Calculated properties

Ni1 Pd2 [C2/m, no. 12], at 16 GPa | WC | calculated bandgap 0.00 eV
Se1 Te1 V1 [P3m1, no. 156] | MN15-L | calculated bandgap 0.00 eV
CoAl2SO8 [Cmmm], +1.6% biaxial strain in the (001) plane | HSE12s | calculated bandgap 1.69 eV
Ag1 Al3 Ga3 Sr1 [P4mm, no. 99], (100) in-plane biaxial strain of -1.5%, no out-of-plane cell relaxation | hybrid DFT (HSE06) | calculated bandgap 0.00 eV